Formula & Space group & Method & Remark & Total magnetic moment per atom [μB/atom] \\
\hline
cesium indium chloride (Cs$_2$InCl$_5$) & P4/mmm & r2SCAN+rVV10 & - & 0.00 \\
Ti8ON & P4/mmm & r2SCAN & the magnetic order is undecided & 0.00 \\
η2-CuAl & C2/m & r2SCANh & - & 0.00 \\
barium niobium oxide (BaNb$_2$O$_6$) & Pmma & r2SCAN & - & 0.00 \\
Mn7Fe3 & P21 & r2SCAN & the magnetic order is undecided & 1.05 \\
Sr2HgZn2(PO4)2(TeO3)2 & P21/c & r2SCAN+rVV10 & - & 0.00 \\
rhodium zirconium silicide (Rh$_2$ZrSi) & Cmcm & r2SCAN & - & 0.00 \\
Li-Rh compound LiRh$_3$ & Imm2 & r2SCAN & - & 0.00 \\
lanthanum scandium nickel phosphide (LaScNiP$_2$) & P6$_3$mc & r2SCAN & - & 0.00 \\
CsCu(SO$_4$)$_2$ & C2/m & r2SCAN+U & - & 0.00 \\
LiBiO2 & P4/nmm & vdW-DF3-opt2 & - & 0.00 \\
ordered CoGa$_{0.5}$Al$_{0.5}$ & P4/mmm & r2SCAN & - & 0.00 \\
zinc tantalum oxide (ZnTaO$_3$) & P$\bar{1}$ & r2SCAN & - & 0.00 \\
lanthanum tantalum oxide (La$_6$TaO$_{12}$) & R$\bar{3}$ & r2SCAN+rVV10 & - & 0.05 \\
Sn$_2$NbSb(PO$_4$)$_6$ & R3 & r2SCANh & - & 0.00 \\
CaB$_2$C$_6$ & P6/mmm & HSE06 & - & 0.00 \\